First-principles data

According to r2SCAN, Mn5Ir in Cmmm, #65 has a transverse sound velocity v_t of the polycrystalline aggregate of 2.798 km/s and a θ_D from elastic constants of 381.1 K.

According to HSE06, ordered LiSn0.5Ge0.5Se2 in Cm, #8 (remark: doubtful: it includes the strain energy of another functional's geometry) has a ΔE_f of -0.76 eV atom⁻¹.

At the HSE06+BSE level, C6H8B2O4 in P-1, #2 shows a binding energy E_bind of the lowest momentum-direct exciton of 1.619 eV, a first bright exciton energy E_X of 2.831 eV and a BSE refractive index at 589 nm of 1.872.

According to WC, WBO4 in I-4 has an electronic density of states near the Fermi level (within about 0.2 eV) of 0.708 states/eV per atom.